Computed values

When VFeIrAl (space group F-43m, no. 216) is calculated with r2SCAN, the reflectivity at 450 nm is 57 %, the reflectivity at 550 nm is 53 %, the reflectivity at 633 nm is 56 % and the reflectivity at 650 nm is 56 %.